Relaxed structures from a DFT study of these cases:
- the reaction Sn* + F* + Hacnac(g) → Sn(acnac)* + HF(g) (acnac = 4-iminopent-2-en-2-olate) at a top Sn atom (originally bonded to 5 O and 1 F) on fluorinated rutile SnO2(110), with 9.3 F per nm²
- the reaction Sn(acnac)* + 3 F* → Sn vacancy + SnF3(acnac)(g) (acnac = 4-iminopent-2-en-2-olate) at a top Sn atom (originally bonded to 5 O and 1 F) on fluorinated rutile SnO2(110), with 9.3 F per nm²
- the reaction Sn* + 4 F* → Sn vacancy + SnF4(g) at a top Sn atom (originally bonded to 5 O and 1 F) on fluorinated rutile SnO2(110), with 9.3 F per nm²
- the reaction Sn* + 4 F* + Hacnac(g) → Sn vacancy + SnF3(acnac)(g) + HF(g) (acnac = 4-iminopent-2-en-2-olate) at a top Sn atom (originally bonded to 5 O and 1 F) on fluorinated rutile SnO2(110), with 9.3 F per nm²
- a top Sn atom (originally bonded to 5 O and 1 F) carrying 1 acnac (the surface has 1 F fewer; acnac = 4-iminopent-2-en-2-olate) on fluorinated rutile SnO2(110), with 9.3 F per nm²

They can include metastable forms and reference structures, such as a clean host or a free molecule. Learned potentials proposed many of the starting structures, and made any amorphous part.

A slab (C5F23H8NO85Sn48), relaxed in r2SCAN+rVV10 with the first 78 atoms held:
170
Lattice="11.7086 0 0 4.0184 10.9974 0 0 0 35" pbc="T T F"
F 2.622 1.834 6.001
F 5.241 3.667 6.001
F 7.865 5.499 6.001
F 10.487 7.33 6.001
F 13.108 9.16 6
F 4.019 10.996 6
F 7.162 0.92 6.77
F 9.783 2.751 6.77
F 12.404 4.586 6.769
F 3.317 6.419 6.77
F 5.939 8.251 6.77
F 8.559 10.085 6.769
Sn 11.705 0.003 7.896
Sn 2.618 1.837 7.897
Sn 5.239 3.67 7.898
Sn 7.86 5.502 7.898
Sn 10.481 7.336 7.897
Sn 13.102 9.168 7.897
O 9.626 0.187 8.003
O 4.697 1.655 8.011
O 12.247 2.02 8.004
O 7.318 3.487 8.01
O 3.159 3.853 8.006
O 9.939 5.321 8.011
O 5.781 5.686 8.006
O 12.56 7.154 8.012
O 8.402 7.519 8.005
O 3.473 8.987 8.01
O 11.023 9.352 8.005
O 6.094 10.82 8.011
Sn 5.851 0.004 8.1
Sn 8.472 1.837 8.101
Sn 11.093 3.67 8.098
Sn 13.714 5.503 8.1
Sn 4.627 7.336 8.1
Sn 7.248 9.169 8.099
O 7.161 0.921 9.353
O 9.782 2.755 9.352
O 12.402 4.587 9.352
O 3.316 6.42 9.352
O 5.937 8.254 9.352
O 8.558 10.087 9.352
O 11.704 0.006 9.982
O 2.617 1.838 9.983
O 5.239 3.671 9.983
O 7.86 5.503 9.983
O 10.481 7.336 9.983
O 13.102 9.17 9.983
Sn 1.308 0.92 11.277
Sn 3.929 2.753 11.277
Sn 6.55 4.586 11.278
Sn 9.171 6.419 11.278
Sn 11.792 8.252 11.277
Sn 14.413 10.085 11.277
O 9.217 0.772 11.363
Sn 7.162 0.921 11.416
O 5.106 1.071 11.364
O 11.839 2.604 11.364
Sn 9.783 2.753 11.415
O 7.727 2.903 11.363
O 2.751 4.437 11.364
Sn 12.404 4.586 11.414
O 10.348 4.736 11.364
O 5.373 6.27 11.362
Sn 3.317 6.42 11.415
O 12.969 6.569 11.362
O 7.994 8.103 11.363
Sn 5.938 8.252 11.415
O 3.882 8.402 11.363
O 10.614 9.936 11.362
Sn 8.559 10.085 11.415
O 6.503 10.235 11.362
O 11.706 0.004 12.594
O 2.618 1.837 12.595
O 5.239 3.671 12.595
O 7.86 5.504 12.595
O 10.482 7.336 12.595
O 13.102 9.169 12.594
O 9.773 2.747 13.443
O 12.417 4.592 13.444
O 7.163 0.92 13.453
O 3.314 6.418 13.455
O 5.943 8.254 13.456
O 8.558 10.083 13.457
Sn 11.703 0.01 14.628
Sn 2.622 1.83 14.616
Sn 10.482 7.329 14.617
Sn 13.102 9.17 14.625
O 9.649 0.151 14.682
O 4.679 1.695 14.706
O 12.281 1.987 14.662
O 7.3 3.516 14.669
Sn 5.252 3.676 14.664
Sn 11.096 3.67 14.729
O 3.19 3.817 14.726
O 9.9 5.352 14.696
Sn 7.845 5.498 14.667
O 5.797 5.657 14.672
O 12.54 7.188 14.682
O 8.422 7.483 14.715
O 3.451 9.025 14.683
O 11.045 9.31 14.679
O 6.069 10.846 14.678
Sn 5.857 0.003 14.765
Sn 8.465 1.833 14.788
Sn 2.01 5.505 14.782
Sn 4.628 7.342 14.763
Sn 7.248 9.169 14.78
O 9.849 2.708 16.023
O 12.359 4.615 16.035
O 7.166 0.875 16.069
O 3.322 6.447 16.065
O 5.928 8.259 16.076
O 8.551 10.116 16.068
O 2.596 1.79 16.671
O 10.486 7.357 16.673
O 13.112 9.169 16.691
O 4.018 10.993 16.698
O 5.283 3.694 16.757
O 7.792 5.493 16.752
O 7.776 2.901 17.726
Sn 3.863 2.787 17.862
O 2.674 4.435 17.879
Sn 9.155 6.448 17.884
Sn 11.784 8.273 17.922
Sn 14.419 10.072 17.942
Sn 1.291 0.918 17.956
O 11.861 2.58 18.042
O 10.304 4.777 18.018
O 8.027 8.128 18.012
O 9.249 0.719 18.066
O 5.077 1.151 18.098
Sn 9.801 2.745 18.088
Sn 12.362 4.624 18.119
O 5.409 6.226 18.115
Sn 3.322 6.392 18.144
O 12.939 6.635 18.055
O 3.863 8.423 18.09
O 10.648 9.941 18.073
Sn 8.557 10.125 18.143
O 6.476 10.275 18.094
Sn 7.163 0.997 18.18
Sn 6.567 4.532 18.183
Sn 5.952 8.238 18.161
F 10.473 7.364 19.249
F 11.694 0.001 19.294
F 2.582 1.867 19.253
F 4.707 3.854 19.294
F 7.954 5.722 19.327
F 13.08 9.185 19.296
O 6.954 3.424 19.919
F 9.718 2.742 19.999
F 12.396 4.597 20.025
F 3.293 6.361 20.054
F 5.991 8.24 20.072
F 8.63 10.099 20.063
N 7.217 0.619 20.255
H 11.34 10.607 20.28
C 6.577 3.506 21.148
H 5.388 5.274 21.159
C 6.859 1.045 21.463
H 7.064 5.508 21.637
C 6.213 4.828 21.724
C 6.561 2.344 21.901
H 9.897 10.331 22.239
H 11.65 10.3 22.447
C 10.769 10.943 22.484
H 5.919 4.747 22.767
H 6.302 2.442 22.944
H 6.641 0.336 23.492

A slab (C5F23H8NO85Sn48), relaxed in r2SCAN+rVV10 with the first 78 atoms held:
170
Lattice="11.7086 0 0 4.0184 10.9974 0 0 0 35" pbc="T T F"
F 2.622 1.834 6.001
F 5.241 3.667 6.001
F 7.865 5.499 6.001
F 10.487 7.33 6.001
F 13.108 9.16 6
F 4.019 10.996 6
F 7.162 0.92 6.77
F 9.783 2.751 6.77
F 12.404 4.586 6.769
F 3.317 6.419 6.77
F 5.939 8.251 6.77
F 8.559 10.085 6.769
Sn 11.705 0.003 7.896
Sn 2.618 1.837 7.897
Sn 5.239 3.67 7.898
Sn 7.86 5.502 7.898
Sn 10.481 7.336 7.897
Sn 13.102 9.168 7.897
O 9.626 0.187 8.003
O 4.697 1.655 8.011
O 12.247 2.02 8.004
O 7.318 3.487 8.01
O 3.159 3.853 8.006
O 9.939 5.321 8.011
O 5.781 5.686 8.006
O 12.56 7.154 8.012
O 8.402 7.519 8.005
O 3.473 8.987 8.01
O 11.023 9.352 8.005
O 6.094 10.82 8.011
Sn 5.851 0.004 8.1
Sn 8.472 1.837 8.101
Sn 11.093 3.67 8.098
Sn 13.714 5.503 8.1
Sn 4.627 7.336 8.1
Sn 7.248 9.169 8.099
O 7.161 0.921 9.353
O 9.782 2.755 9.352
O 12.402 4.587 9.352
O 3.316 6.42 9.352
O 5.937 8.254 9.352
O 8.558 10.087 9.352
O 11.704 0.006 9.982
O 2.617 1.838 9.983
O 5.239 3.671 9.983
O 7.86 5.503 9.983
O 10.481 7.336 9.983
O 13.102 9.17 9.983
Sn 1.308 0.92 11.277
Sn 3.929 2.753 11.277
Sn 6.55 4.586 11.278
Sn 9.171 6.419 11.278
Sn 11.792 8.252 11.277
Sn 14.413 10.085 11.277
O 9.217 0.772 11.363
Sn 7.162 0.921 11.416
O 5.106 1.071 11.364
O 11.839 2.604 11.364
Sn 9.783 2.753 11.415
O 7.727 2.903 11.363
O 2.751 4.437 11.364
Sn 12.404 4.586 11.414
O 10.348 4.736 11.364
O 5.373 6.27 11.362
Sn 3.317 6.42 11.415
O 12.969 6.569 11.362
O 7.994 8.103 11.363
Sn 5.938 8.252 11.415
O 3.882 8.402 11.363
O 10.614 9.936 11.362
Sn 8.559 10.085 11.415
O 6.503 10.235 11.362
O 11.706 0.004 12.594
O 2.618 1.837 12.595
O 5.239 3.671 12.595
O 7.86 5.504 12.595
O 10.482 7.336 12.595
O 13.102 9.169 12.594
O 5.925 8.247 13.444
O 8.568 10.091 13.444
O 7.16 0.922 13.453
O 9.784 2.756 13.457
O 12.399 4.585 13.455
O 3.32 6.421 13.455
Sn 11.701 0.012 14.616
Sn 2.62 1.832 14.628
Sn 5.239 3.669 14.625
Sn 7.859 5.51 14.617
O 9.644 0.146 14.706
O 4.675 1.691 14.683
O 12.273 1.993 14.679
O 7.296 3.529 14.679
O 3.182 3.815 14.684
O 9.919 5.356 14.715
O 5.801 5.651 14.684
O 12.545 7.183 14.672
Sn 10.496 7.341 14.665
O 8.441 7.487 14.697
O 3.443 9.022 14.726
Sn 7.246 9.17 14.73
Sn 13.09 9.163 14.664
O 11.042 9.323 14.671
O 6.061 10.852 14.663
Sn 5.858 0.008 14.788
Sn 8.466 1.839 14.765
Sn 11.094 3.67 14.779
Sn 13.714 5.497 14.763
Sn 4.623 7.334 14.782
O 5.982 8.225 16.035
O 8.493 10.132 16.023
O 7.157 0.967 16.069
O 9.79 2.725 16.067
O 12.413 4.581 16.075
O 3.311 6.394 16.065
O 0.019 0.05 16.671
O 2.616 1.846 16.698
O 5.231 3.669 16.691
O 7.855 5.48 16.673
O 10.549 7.345 16.751
O 13.059 9.145 16.757
O 10.566 9.939 17.725
Sn 3.923 2.767 17.943
Sn 6.557 4.566 17.923
Sn 9.186 6.391 17.883
O 3.959 8.404 17.885
Sn 14.479 10.053 17.864
Sn 1.324 0.924 17.956
O 10.315 4.711 18.012
O 8.037 8.062 18.017
O 6.48 10.26 18.042
O 9.246 0.692 18.095
O 5.075 1.122 18.068
O 11.867 2.565 18.093
Sn 9.785 2.715 18.141
O 7.694 2.898 18.077
O 2.771 4.415 18.088
O 5.403 6.204 18.055
Sn 3.312 6.446 18.145
O 12.934 6.613 18.115
Sn 5.979 8.215 18.119
Sn 8.541 10.094 18.088
Sn 7.161 0.844 18.18
Sn 12.39 4.602 18.16
Sn 11.774 8.306 18.181
F 7.869 5.475 19.25
F 2.629 1.84 19.294
F 5.262 3.653 19.297
F 10.388 7.11 19.326
F 13.63 8.992 19.297
F 4.049 10.978 19.254
O 11.378 9.404 19.917
F 5.952 8.241 20.026
F 8.622 10.097 20
F 9.715 2.74 20.062
F 12.355 4.601 20.071
F 3.339 6.476 20.054
N 7.119 1.214 20.257
H 7.034 2.225 20.284
C 11.747 9.314 21.149
H 12.93 7.542 21.16
C 7.474 0.781 21.464
H 11.251 7.311 21.627
C 12.102 7.989 21.721
C 11.769 10.475 21.903
H 8.508 2.455 22.242
H 6.754 2.55 22.443
C 7.612 1.877 22.485
H 12.391 8.065 22.767
H 12.024 10.374 22.948
H 7.702 1.484 23.494

A slab (C5F23H8NO85Sn48), relaxed in r2SCAN+rVV10 with the first 78 atoms held:
170
Lattice="11.7086 0 0 4.0184 10.9974 0 0 0 35" pbc="T T F"
F 2.622 1.834 6.001
F 5.241 3.667 6.001
F 7.865 5.499 6.001
F 10.487 7.33 6.001
F 13.108 9.16 6
F 4.019 10.996 6
F 7.162 0.92 6.77
F 9.783 2.751 6.77
F 12.404 4.586 6.769
F 3.317 6.419 6.77
F 5.939 8.251 6.77
F 8.559 10.085 6.769
Sn 11.705 0.003 7.896
Sn 2.618 1.837 7.897
Sn 5.239 3.67 7.898
Sn 7.86 5.502 7.898
Sn 10.481 7.336 7.897
Sn 13.102 9.168 7.897
O 9.626 0.187 8.003
O 4.697 1.655 8.011
O 12.247 2.02 8.004
O 7.318 3.487 8.01
O 3.159 3.853 8.006
O 9.939 5.321 8.011
O 5.781 5.686 8.006
O 12.56 7.154 8.012
O 8.402 7.519 8.005
O 3.473 8.987 8.01
O 11.023 9.352 8.005
O 6.094 10.82 8.011
Sn 5.851 0.004 8.1
Sn 8.472 1.837 8.101
Sn 11.093 3.67 8.098
Sn 13.714 5.503 8.1
Sn 4.627 7.336 8.1
Sn 7.248 9.169 8.099
O 7.161 0.921 9.353
O 9.782 2.755 9.352
O 12.402 4.587 9.352
O 3.316 6.42 9.352
O 5.937 8.254 9.352
O 8.558 10.087 9.352
O 11.704 0.006 9.982
O 2.617 1.838 9.983
O 5.239 3.671 9.983
O 7.86 5.503 9.983
O 10.481 7.336 9.983
O 13.102 9.17 9.983
Sn 1.308 0.92 11.277
Sn 3.929 2.753 11.277
Sn 6.55 4.586 11.278
Sn 9.171 6.419 11.278
Sn 11.792 8.252 11.277
Sn 14.413 10.085 11.277
O 9.217 0.772 11.363
Sn 7.162 0.921 11.416
O 5.106 1.071 11.364
O 11.839 2.604 11.364
Sn 9.783 2.753 11.415
O 7.727 2.903 11.363
O 2.751 4.437 11.364
Sn 12.404 4.586 11.414
O 10.348 4.736 11.364
O 5.373 6.27 11.362
Sn 3.317 6.42 11.415
O 12.969 6.569 11.362
O 7.994 8.103 11.363
Sn 5.938 8.252 11.415
O 3.882 8.402 11.363
O 10.614 9.936 11.362
Sn 8.559 10.085 11.415
O 6.503 10.235 11.362
O 11.706 0.004 12.594
O 2.618 1.837 12.595
O 5.239 3.671 12.595
O 7.86 5.504 12.595
O 10.482 7.336 12.595
O 13.102 9.169 12.594
O 9.774 2.747 13.444
O 12.413 4.597 13.445
O 7.162 0.922 13.453
O 3.314 6.417 13.455
O 5.942 8.256 13.456
O 8.557 10.085 13.457
Sn 2.612 1.84 14.617
Sn 5.24 3.669 14.626
Sn 7.865 5.498 14.629
Sn 10.476 7.342 14.616
O 9.647 0.16 14.668
O 4.666 1.689 14.678
O 12.264 1.973 14.697
O 7.292 3.52 14.681
Sn 11.094 3.672 14.731
O 3.186 3.821 14.683
O 9.919 5.362 14.662
O 5.809 5.651 14.683
O 12.538 7.193 14.725
O 8.419 7.485 14.678
O 3.452 9.011 14.669
Sn 13.113 9.179 14.663
O 11.056 9.32 14.706
O 6.067 10.85 14.714
Sn 15.714 10.989 14.666
Sn 5.852 0.01 14.764
Sn 8.467 1.832 14.787
Sn 13.718 5.506 14.782
Sn 4.633 7.335 14.763
Sn 7.248 9.168 14.78
O 9.762 2.83 16.024
O 12.415 4.535 16.036
O 7.12 0.943 16.068
O 3.343 6.415 16.065
O 5.94 8.24 16.076
O 8.585 10.069 16.066
O 2.642 1.835 16.673
O 5.242 3.677 16.692
O 7.852 5.506 16.698
O 10.431 7.329 16.669
O 13.144 9.2 16.754
O 15.691 10.941 16.753
O 9.231 0.815 17.728
Sn 1.33 0.896 17.884
Sn 3.945 2.739 17.925
Sn 6.539 4.596 17.944
O 12.941 6.499 17.884
Sn 11.801 8.18 17.857
O 11.863 2.549 18.018
O 10.332 4.764 18.04
Sn 9.163 6.403 17.955
O 6.54 10.256 18.01
O 5.123 1.099 18.078
Sn 9.782 2.771 18.09
O 7.689 2.949 18.067
O 2.803 4.386 18.056
Sn 12.424 4.535 18.12
O 5.386 6.244 18.089
Sn 3.294 6.433 18.143
O 8.023 8.062 18.088
O 3.854 8.45 18.116
O 10.681 9.882 18.089
Sn 8.597 10.068 18.141
Sn 7.232 0.896 18.177
Sn 5.93 8.27 18.16
Sn 14.371 10.12 18.186
F 0.25 0.012 19.329
F 2.642 1.82 19.25
F 5.247 3.643 19.299
F 7.854 5.495 19.294
F 10.494 7.295 19.25
F 13.084 8.62 19.292
O 13.493 10.872 19.928
F 9.749 2.702 20.001
F 12.411 4.581 20.026
F 3.253 6.423 20.053
F 5.952 8.299 20.071
F 8.602 10.141 20.062
N 6.913 1.065 20.256
H 5.999 1.504 20.287
H 14.678 8.744 21.136
C 13.433 10.474 21.152
C 7.196 0.585 21.464
C 14.538 9.659 21.723
H 3.765 10.221 21.664
C 12.333 10.857 21.902
H 5.282 0.186 22.277
H 5.77 1.877 22.413
C 6.127 0.848 22.487
H 14.343 9.382 22.756
H 12.331 10.572 22.944
H 6.479 0.668 23.499

A slab (C5F23H8NO85Sn48), relaxed in r2SCAN+rVV10 with the first 78 atoms held:
170
Lattice="11.7086 0 0 4.0184 10.9974 0 0 0 35" pbc="T T F"
F 2.622 1.834 6.001
F 5.241 3.667 6.001
F 7.865 5.499 6.001
F 10.487 7.33 6.001
F 13.108 9.16 6
F 4.019 10.996 6
F 7.162 0.92 6.77
F 9.783 2.751 6.77
F 12.404 4.586 6.769
F 3.317 6.419 6.77
F 5.939 8.251 6.77
F 8.559 10.085 6.769
Sn 11.705 0.003 7.896
Sn 2.618 1.837 7.897
Sn 5.239 3.67 7.898
Sn 7.86 5.502 7.898
Sn 10.481 7.336 7.897
Sn 13.102 9.168 7.897
O 9.626 0.187 8.003
O 4.697 1.655 8.011
O 12.247 2.02 8.004
O 7.318 3.487 8.01
O 3.159 3.853 8.006
O 9.939 5.321 8.011
O 5.781 5.686 8.006
O 12.56 7.154 8.012
O 8.402 7.519 8.005
O 3.473 8.987 8.01
O 11.023 9.352 8.005
O 6.094 10.82 8.011
Sn 5.851 0.004 8.1
Sn 8.472 1.837 8.101
Sn 11.093 3.67 8.098
Sn 13.714 5.503 8.1
Sn 4.627 7.336 8.1
Sn 7.248 9.169 8.099
O 7.161 0.921 9.353
O 9.782 2.755 9.352
O 12.402 4.587 9.352
O 3.316 6.42 9.352
O 5.937 8.254 9.352
O 8.558 10.087 9.352
O 11.704 0.006 9.982
O 2.617 1.838 9.983
O 5.239 3.671 9.983
O 7.86 5.503 9.983
O 10.481 7.336 9.983
O 13.102 9.17 9.983
Sn 1.308 0.92 11.277
Sn 3.929 2.753 11.277
Sn 6.55 4.586 11.278
Sn 9.171 6.419 11.278
Sn 11.792 8.252 11.277
Sn 14.413 10.085 11.277
O 9.217 0.772 11.363
Sn 7.162 0.921 11.416
O 5.106 1.071 11.364
O 11.839 2.604 11.364
Sn 9.783 2.753 11.415
O 7.727 2.903 11.363
O 2.751 4.437 11.364
Sn 12.404 4.586 11.414
O 10.348 4.736 11.364
O 5.373 6.27 11.362
Sn 3.317 6.42 11.415
O 12.969 6.569 11.362
O 7.994 8.103 11.363
Sn 5.938 8.252 11.415
O 3.882 8.402 11.363
O 10.614 9.936 11.362
Sn 8.559 10.085 11.415
O 6.503 10.235 11.362
O 11.706 0.004 12.594
O 2.618 1.837 12.595
O 5.239 3.671 12.595
O 7.86 5.504 12.595
O 10.482 7.336 12.595
O 13.102 9.169 12.594
O 5.928 8.243 13.444
O 8.567 10.093 13.443
O 7.162 0.919 13.453
O 9.784 2.754 13.457
O 12.4 4.583 13.455
O 3.319 6.423 13.455
Sn 0.003 0.002 14.617
Sn 7.866 5.497 14.617
Sn 10.477 7.341 14.629
Sn 13.101 9.17 14.625
O 9.657 0.153 14.678
O 4.677 1.682 14.67
Sn 2.627 1.85 14.666
O 12.274 1.99 14.714
O 7.286 3.519 14.706
Sn 5.229 3.66 14.665
O 3.182 3.828 14.67
O 9.923 5.354 14.678
O 5.804 5.646 14.725
O 12.532 7.188 14.683
O 8.422 7.476 14.662
O 3.447 9.018 14.683
Sn 7.248 9.167 14.729
O 11.049 9.319 14.681
O 6.078 10.867 14.696
Sn 5.857 0.01 14.788
Sn 8.471 1.831 14.765
Sn 11.093 3.671 14.778
Sn 13.708 5.505 14.763
Sn 4.624 7.333 14.783
O 5.927 8.305 16.035
O 8.58 10.007 16.023
O 7.204 0.9 16.07
O 9.758 2.771 16.066
O 12.401 4.598 16.075
O 3.29 6.424 16.064
O 11.682 0.009 16.672
O 7.91 5.509 16.672
O 10.487 7.334 16.699
O 13.097 9.163 16.692
O 2.651 1.898 16.751
O 5.201 3.638 16.757
O 5.092 1.023 17.725
Sn 1.286 0.946 17.883
Sn 6.54 4.66 17.864
O 5.401 6.342 17.884
Sn 11.802 8.244 17.945
Sn 14.396 10.101 17.921
O 11.804 2.582 18.012
Sn 9.178 6.435 17.956
O 8.008 8.074 18.043
O 6.478 10.291 18.016
O 9.202 0.744 18.076
Sn 9.746 2.772 18.139
O 7.66 2.959 18.094
O 2.779 4.389 18.114
O 10.32 4.777 18.089
Sn 3.339 6.406 18.145
O 12.955 6.596 18.087
Sn 5.916 8.306 18.119
O 3.829 8.454 18.053
O 10.652 9.89 18.074
Sn 8.559 10.067 18.088
Sn 7.089 0.947 18.184
Sn 3.974 2.718 18.184
Sn 12.413 4.569 18.159
F 11.682 0.023 19.249
F 2.379 1.829 19.327
F 5.247 4.227 19.294
F 7.847 5.541 19.255
F 10.487 7.342 19.295
F 13.094 9.198 19.298
O 4.88 1.968 19.92
F 5.931 8.27 20.026
F 8.585 10.143 19.998
F 9.748 2.706 20.06
F 12.398 4.54 20.07
F 3.379 6.42 20.054
H 8.369 0.378 20.28
N 7.442 0.789 20.26
C 4.927 2.351 21.15
H 3.647 4.055 21.154
C 7.165 1.285 21.463
H 2.881 2.552 21.652
C 3.803 3.134 21.726
C 6.031 1.984 21.902
H 9.059 1.795 22.246
H 8.678 0.079 22.401
C 8.26 1.084 22.474
H 3.984 3.395 22.765
H 6.024 2.262 22.945
H 7.912 1.252 23.489
